Computed values

Task: estimate the r²SCAN result for Ti3VIr2 (P-3m1).
Answer: absorptive part of the interband relative permittivity at 0.5 eV 39, absorptive part of the interband relative permittivity at 0.75 eV 32, absorptive part of the interband relative permittivity at 1 eV 35, absorptive part of the interband relative permittivity at 1.25 eV 34, absorptive part of the interband relative permittivity at 1.5 eV 35 and absorptive part of the interband relative permittivity at 2 eV 35

Q: What does HSE give for SnPtPd2 (No. 216)?
A: The theoretical bandgap energy is 0.00 eV.